Calculated properties

| Compound | Case | Theory | Remark | Bond length averaged over the stretching bonds [Å] |
|---|---|---|---|---|
| amorphous SiO2 with 4.1 OH per nm² | band of the O-C stretch of CH3 bonded to O (mixed with the Si-O stretch of O bonded to Hf and Si; 2 modes per cell) at the reacting site after the step O-H* + O-Hf(OMe)3* → (O)2Hf(OMe)2* + MeOH (earlier: Hf(OMe)4 monomer binds at O-H and loses OMe as MeOH), 1.5 nm² cell | GGA-PBEsol | one small patch, and a learned potential made the glass; the product may have lower forms | 1.404 |